r²SCAN+rVV10 run on layered hexagonal (held flat) AlN with Zn on 4.17% of the cation sites and Si on 4.17% of the cation sites, stress-free, one quasi-random Al44Zn2Si2N48 cell (remark: not checked against measurements) finished: lattice constant a = 3.286 Å, lattice constant c = 4.155 Å
HSE06 run on anion-substituted WZ Zn0.67Mg0.33O ([Se] = 8.33% of anions), stress-free, one quasi-random Zn32Mg16O44Se4 cell (remark: not checked against measurements) finished: lattice constant a = 3.315 Å, lattice constant c = 5.291 Å
r2SCAN run on Ca/O co-substituted B1-AlN (Ca on 4.17% of cation sites, O on 4.17% of anion sites), stress-free, one quasi-random Al46Ca2N46O2 cell (remark: not checked against measurements) finished: lattice constant a = 4.078 Å
r²SCAN+rVV10 run on polar orthorhombic (Pca21) HfO2 with Sc on 12.5% of the cation sites and compensating vacancies on 3.12% of the O sites, (001) film at -2% biaxial strain, one quasi-random Hf28Sc4O62 cell (remark: not checked against measurements) finished: lattice constant a = 5.100 Å, lattice constant b = 4.929 Å, lattice constant c = 5.122 Å
r2SCAN run on wurtzite AlN:O with 6.25% anion-site substitution and 2.08% of cation sites vacant for charge compensation, (0001) film at +2% biaxial strain, Al47N45O3 cell (remark: not checked against measurements) finished: lattice constant a = 3.170 Å, lattice constant c = 4.909 Å
r2SCAN run on La-doped polar orthorhombic Hf0.5Zr0.5O2 (Pca2₁) with La on 6.25% of cation sites and charge-compensating vacancies on 1.56% of O sites, (111) film at 0% biaxial strain, one quasi-random Hf15Zr15La2O63 cell (remark: not checked against measurements) finished: lattice constant a = 5.294 Å, lattice constant b = 5.081 Å, lattice constant c = 5.129 Å
r2SCAN run on Ca/Hf co-doped zinc-blende GaN (16.7% Ca and 16.7% Hf, as fractions of cation sites), stress-free, one quasi-random Ga32Ca8Hf8N48 cell (remark: not checked against measurements) finished: lattice constant a = 4.695 Å
PBEsol run on planar-constrained hexagonal h-AlN doped with Ge on 6.25% of cation sites and charge-balanced by 2.08% cation vacancies, stress-free, one quasi-random Al44Ge3N48 cell (remark: not checked against measurements) finished: lattice constant a = 3.301 Å, lattice constant c = 4.169 Å
LDA run on polar orthorhombic Hf0.5Zr0.5O2 (space group 29) with a cation-site Sn fraction of 6.25%, stress-free, one quasi-random Hf15Zr15Sn2O64 cell (remark: not checked against measurements) finished: lattice constant a = 5.201 Å, lattice constant b = 4.996 Å, lattice constant c = 5.017 Å
r2SCAN run on Sn-doped, O-deficient polar orthorhombic Pca2_1 ZrO2 with Sn on 3.12% of cation sites and uncompensated vacancies on 3.12% of O sites, stress-free, one quasi-random Zr31SnO62 cell (remark: not checked against measurements) finished: lattice constant a = 5.298 Å, lattice constant b = 5.068 Å, lattice constant c = 5.105 Å
r2SCAN run on LaIr4B4 (P42/n) finished: lattice constant a = 7.719 Å, lattice constant c = 3.959 Å; vs experiment: a = 7.672, c = 3.974 Å (NdCo4B4 type, X-ray diffraction)
LDA run on Y-doped polar orthorhombic Hf0.5Zr0.5O2 (Pca2₁) with Y on 12.5% of cation sites and charge-compensating vacancies on 3.12% of O sites, (001) film at 0% biaxial strain, one quasi-random Hf14Zr14Y4O62 cell (remark: not checked against measurements) finished: lattice constant a = 5.195 Å, lattice constant b = 5.036 Å, lattice constant c = 5.078 Å
PBEsol run on Al0.67Sc0.33N in the NaCl (B1) structure containing 33.3% gallium on the metal sites, stress-free, one quasi-random Sc16Al16Ga16N48 cell finished: lattice constant a = 4.264 Å
r2SCAN run on rock salt Al0.75Sc0.25N with La on 8.33% of the cation sites, stress-free, one quasi-random Al32Sc12La4N48 cell (remark: not checked against measurements) finished: lattice constant a = 4.371 Å
PBEsol run on TiO2 in its rutile form, (100) film strained 50% of the way to the lattice of IrO2, space group Pnn2, the ideal rutile cell's axes (remark: not checked against measurements; functionals give different space groups) finished: lattice constant a = 4.563 Å, lattice constant b = 4.533 Å, lattice constant c = 3.047 Å, volume per formula unit = 31.51 Å³
HSE06 run on Gd-doped wurtzite AlN with Gd on 41.7% of cation sites, stress-free, one quasi-random Al28Gd20N48 cell (remark: not checked against measurements) finished: lattice constant a = 3.445 Å, lattice constant c = 5.261 Å